Computed values

Formula & Space group & Method & Result \\
\hline
Cd$_4$HgTe$_8$Zn$_3$ & C2, No. 5 & PBEsol & mean nearest-neighbour (NN) distance of zinc for a coordination number of 4 2.641 Å; mean nearest-neighbour (NN) distance of mercury for a coordination number of 4 2.797 Å \\
Hg$_4$Mg$_5$S$_4$Te$_6$Zn & Pm, No. 6 & PBEsol & mean nearest-neighbour (NN) distance of zinc for a coordination number of 4 2.631 Å; mean nearest-neighbour (NN) distance of magnesium for a coordination number of 4 2.699 Å \\
Cd$_2$Mg$_3$Te$_{10}$Zn$_5$ & Pm, No. 6 & PBEsol & mean nearest-neighbour (NN) distance of zinc for a coordination number of 4 2.655 Å; mean nearest-neighbour (NN) distance of magnesium for a coordination number of 4 2.775 Å \\
Mg$_2$O$_5$Zn$_3$ & Cm, No. 8 & PBEsol & mean nearest-neighbour (NN) distance of zinc for a coordination number of 4 1.979 Å \\
MgZn4CdO6 & C2 & PBEsol & mean nearest-neighbour (NN) distance of zinc for a coordination number of 4 1.980 Å; mean nearest-neighbour (NN) distance of cadmium for a coordination number of 4 2.180 Å \\
Zn3CdS3Se & Cm & PBEsol & mean nearest-neighbour (NN) distance of zinc for a coordination number of 4 2.370 Å; mean nearest-neighbour (NN) distance of cadmium for a coordination number of 4 2.511 Å \\
Cd$_2$Hg$_2$MgO$_6$Zn & Cm, No. 8 & PBEsol & mean nearest-neighbour (NN) distance of zinc for a coordination number of 4 1.990 Å; mean nearest-neighbour (NN) distance of mercury for a coordination number of 4 2.265 Å \\
Zn4SSeTe2 & Pm, no. 6 & PBEsol & mean nearest-neighbour (NN) distance of zinc for a coordination number of 4 2.509 Å \\